Ge on Ga's site near the interface of amorphous SiO2 on amorphous InGaZnO4 (model 2), 4.1 Å into the amorphous InGaZnO4 from interface 1 by HISS (remark: one site in one model; shallow levels aren't counted) → equilibrium charge state over the entire bandgap of amorphous InGaZnO₄ 1 e
O-deficient site (V_O) with added F close to the a-Al₂O₃/a-InGaZnO₄ interface, 0.2 Å into the a-InGaZnO₄ from interface 1 by HISS (remark: one site in one model; shallow levels aren't counted) → equilibrium charge state over the entire bandgap of amorphous InGaZnO₄ 1 e
Si on Ga's site with added H near the interface of amorphous HfO2 on amorphous InGaZnO4, 2.8 Å into the amorphous InGaZnO4 from interface 1 by HISS (remark: one site in one model; shallow levels aren't counted; includes a wider rearrangement of the stack) → equilibrium charge state over the entire bandgap of amorphous InGaZnO₄ 2 e